Simulation summary

1. L10 NiPt, elements: metals: r2SCAN meta-GGA formation energy E_f of the most favorable swap defect between two different elements 0.58 eV
2. V7S13 [No. 1]: r2SCAN meta-GGA calculated energy band gap 0.09 eV
3. La23TcO25(O2)11F [No. 6]: HSE06 hybrid DFT calculated energy band gap 3.13 eV
4. Mg2Si3O8 [No. 12]: r2SCAN meta-GGA B0 195 GPa
5. Rb2MgAlGe2 [Pccm]: r2SCAN meta-GGA volume 29.2 A^3/atom
6. La3GeC [Pnma], (101) surface: r2SCAN meta-GGA vacuum work function 2.68 eV
7. ScZr5N4 [No. 12]: r2SCAN meta-GGA Ead of F using r²SCAN -2.80 eV
8. Ta3Ni4Si4 [Immm]: r2SCAN meta-GGA volume 13.0 A^3/atom
9. MgBe2S3 [No. 36]: r²SCAN+rVV10 B0 84 GPa
10. Rh2Te3 [No. 167], (01-12) face, slab: large: RPBE H adsorption energy (RPBE) 0.19 eV, ΔE_OOH* (RPBE) 4.08 eV, RPBE-calculated ΔE_ads(H) − ΔE_ads(OOH) -3.89 eV
11. ZnMoN2 [P63mc]: r2SCAN meta-GGA volume 10.5 A^3/atom
12. GeSe2 [No. 43], (311) face: r²SCAN+rVV10 E_surf 0.37 J/m²
13. Tl2V3HS6 [No. 193]: r²SCAN+rVV10 net magnetic moment μ 0.00 μB per atom
14. Lu2Co(SeO4)2(TeO3)2 [No. 2]: r²SCAN+U B0 45 GPa
15. Ti3Re2O10 [P42/mnm]: r²SCAN+U formation energy -2.61 eV/atom
16. Re5RuN2 [No. 25]: r2SCAN meta-GGA calculated density 18.22 g/cm³, decomposition energy ΔEd (compound minus competing phases) 23 meV per atom, cohesive energy 6.77 eV/atom, density of states at the Fermi level 0.43 per eV per atom